[EV93] Li2NiO3 (No. 12), (010) surface plane, 12.6 Å film: vacuum work function = 4.9 eV